DFT-LDA gives ZrCoNiZn [F4̄3m] (uniaxial strain ∥ [111]: +1%) a volume per atom of 13 Å³ per atom.
DFT (r2SCAN) gives SrCaAuZn [Amm2] a density of states N(E) averaged over approximately E_F ± 0.2 eV of 0.631 states/eV per atom, a mean Fermi speed of 4.382 10⁵ m/s, a direction-averaged Drude plasma frequency of 4.020 eV and an orientationally averaged ρλ figure of merit of 18.91 10⁻¹⁶ Ω m².
DFT-LDA predicts that CoNiHg₂ [P4/mmm] (remark: not the ground state) has a spin polarization near the Fermi level of -58.10 %.
MS2 predicts that Pt2AgGa [I4/mmm] (remark: doubtful: it includes the strain energy of another functional's geometry) has an E_f of -0.3 eV per atom.
r2SCANh predicts that KTlGeCl₆ [F4̄3m] has a volume per atom of 26 Å³ per atom.
DFT-LDA predicts that rock-salt indium arsenide [Fm3̄m] (lattice fixed to that of InP) has a density of states N(E) averaged over approximately E_F ± 0.2 eV of 0.470 states/eV per atom and a mean Fermi speed of 9.485 10⁵ m/s.
BEEF-vdW predicts that Ti₃SnH [Pm3̄m] has an E_f of -0.3 eV per atom.
LAK predicts that H4SnP2F2 [C2/m] has a calculated bandgap of 1.9 eV.
MACE-MPA-0 (machine-learned potential) predicts that Cu₄Sb [I4/m] (remark: without LO-TO splitting) has a top zone-centre optical mode of 176 cm-1.
DFT-LDA predicts that LiCdPTe₄ [I4̄] (uniaxial strain ∥ [110]: -2.4%) has an elastic strain energy of 0.786 meV atom⁻¹ and a longitudinal stress in uniaxial tension (+) or compression (−) of -0.335 GPa.
rMS-RPBEl gives α-titanium a density of states N(E) averaged over approximately E_F ± 0.4 eV of 1.219 states/eV per atom.
r2SCAN+SOC gives MgAuZn₂Se₄ [I4̄2m] (ε_biax = +2.4% in the (001) plane) a volume per atom of 25 Å³ per atom.